Computed values

cubic RbW$_{2}$O$_{6}$ (Fd$\bar{3}$m, no. 227), +1.6% equibiaxial strain in (001); revPBE (remark: doubtful: the average over energy may be far from the value at the Fermi level itself, and can even change the other way); density of states within about 0.4 eV of the Fermi energy 0.498 states/eV per atom